Computed values

ScTiCu4Al2 in I41/amd, (110) surface, 6.4 Å film by HSE06 -> WF 4.01 eV
ordered MgSe₀.₂₅Te₀.₇₅ in Amm2, orthorhombic by LDA -> mh* (harmonic average over directions) 0.445 m0
RbLiCl2 in P4/nmm, (100) surface, 9.4 Å film by WC (remark: doubtful: it includes the strain energy of another functional's geometry) -> E_surf 0.29 J m⁻²
Au6 Hf2 Ru1(001) in C2/m, monoclinic, t_film = 12.4 Å by LDA -> density of states within about 0.2 eV of the Fermi energy 0.377 states/eV per atom